Relaxed structures from a DFT study of a free-standing 3.95 nm thick (110) film of OsSi (Pm-3m); 19 atomic layers

They can include metastable forms, forms that only their symmetry keeps from distorting, and reference structures, such as a clean host or a free molecule. Many lattices were held, and may come from another functional.

A film (19 Os and 19 Si atoms), relaxed in PBEsol:
38
Lattice="2.9396 0 0 0 4.1573 0 0 0 52.4" pbc="T T F"
Si 1.47 0 7.414
Os 0 2.079 7.588
Si 1.47 2.079 9.53
Os 0 0 9.621
Si 1.47 0 11.633
Os 0 2.079 11.662
Os 0 0 13.74
Si 1.47 2.079 13.712
Si 1.47 0 15.796
Os 0 2.079 15.814
Os 0 0 17.888
Si 1.47 2.079 17.879
Si 1.47 0 19.961
Os 0 2.079 19.968
Os 0 0 22.045
Si 1.47 2.079 22.041
Si 1.47 0 24.121
Os 0 2.079 24.122
Os 0 0 26.2
Si 1.47 2.079 26.2
Si 1.47 0 28.279
Os 0 2.079 28.278
Os 0 0 30.355
Si 1.47 2.079 30.359
Si 1.47 0 32.439
Os 0 2.079 32.432
Os 0 0 34.512
Si 1.47 2.079 34.521
Si 1.47 0 36.604
Os 0 2.079 36.586
Os 0 0 38.66
Si 1.47 2.079 38.688
Os 0 2.079 40.738
Si 1.47 0 40.767
Os 0 0 42.779
Si 1.47 2.079 42.87
Os 0 2.079 44.812
Si 1.47 0 44.986

A film (19 Os and 19 Si atoms), relaxed in r2SCAN:
38
Lattice="2.9396 0 0 0 4.1573 0 0 0 52.4" pbc="T T F"
Si 1.47 0 7.429
Os 0 2.079 7.579
Si 1.47 2.079 9.524
Os 0 0 9.619
Si 1.47 0 11.633
Os 0 2.079 11.663
Os 0 0 13.743
Si 1.47 2.079 13.71
Si 1.47 0 15.794
Os 0 2.079 15.816
Os 0 0 17.89
Si 1.47 2.079 17.876
Si 1.47 0 19.959
Os 0 2.079 19.968
Os 0 0 22.045
Si 1.47 2.079 22.04
Si 1.47 0 24.121
Os 0 2.079 24.121
Os 0 0 26.2
Si 1.47 2.079 26.2
Si 1.47 0 28.279
Os 0 2.079 28.279
Os 0 0 30.355
Si 1.47 2.079 30.36
Si 1.47 0 32.441
Os 0 2.079 32.432
Os 0 0 34.51
Si 1.47 2.079 34.524
Si 1.47 0 36.606
Os 0 2.079 36.584
Os 0 0 38.657
Si 1.47 2.079 38.69
Os 0 2.079 40.737
Si 1.47 0 40.767
Os 0 0 42.781
Si 1.47 2.079 42.876
Os 0 2.079 44.821
Si 1.47 0 44.971
